According to r2SCAN with HSE06 band edges, beryllium replacing boron in K3B6O10Br in No. 160 (9b (0.25, 0.75, 0.34)) (remark: further charges may be stable) has an emission width at 300 K (electron capture at charge 0) of 0.93 eV.